Calculations on Co5Ge [Cmmm] with r2SCAN yield a formation energy from the elements of 0.03 eV/atom.